## m-zirconia, chlorine at the oxygen position next to tantalum at the zirconium position (ClO–TaZr), lowest formation energy configuration for each q
DD-r2SCAN results
remark: the supercell may bias an open shell's anisotropy; not checked against measurements
biaxial strain coefficient of the formation energy ((001) plane, tensile strain positive) in charge state +1, Fermi energy at the valence-band maximum: -181 meV/%
formation energy strain slope, uniaxial tension ∥ [100], q = +1, E_F − E_VBM = 0: 42 meV/%

## rutile (titanium dioxide), vanadium at the titanium position, total magnetization (μB): 1 for q = 0, 2 for q = -1
r2SCAN results
remark: depends on the cell's size; the host also self-traps holes; such values missed their lab check
emission linewidth at 0 K for hole capture by the -1 charge state: 0.42 eV

## Si3H8* → SiH3SiH2* + SiH3* step on Si-terminated CoSi2(111) already holding 6.3 CH2CHCH2* per nm², surface cell area 1.12 nm²
r2SCAN+rVV10//rev-vdW-DF2 results
remark: the same calculation in rev-vdW-DF2 missed its lab check on clean surfaces' barriers; the surface itself rearranges; the search may have missed a lower arrangement of the layer; no saddle, and the path may rise further
proposed-path barrier height above the adsorbed initial state: 2.91 eV
highest energy on the proposed pathway, relative to the vapor-phase reactant: 2.47 eV

## polar o-Hf0.5Zr0.5O2 with 12.5% of the cations replaced by Ti, (001) film, ε_xx = ε_yy = -2%, single SQS cell (Hf14Zr14Ti4O64), lowest unconstrained switching pathway found, 32 f.u. switched
PBEsol results
remark: not checked against measurements; the path passes a structure below both polar states
activation barrier for ferroelectric switching: 20.1 meV per formula unit